Simulation summary

rev-vdW-DF2 predicts that *RhCl3 → *RhCl2 + *Cl on NH*-precovered Rh(111), 7.9 NH* nm⁻² (A = 1.01 nm²) (remark: the layer rearranges into a higher form than its reference, and a lower one may exist) has a d(Rh–Cl) at the transition state for the bond being cleaved of 2.93 Å, an imaginary frequency of the transition state (magnitude, rigid slab) of 95 cm⁻¹, a Q_ads^TS (Bader, net) of -0.87 e and a ZPVE correction to the forward barrier height of -0.02 eV.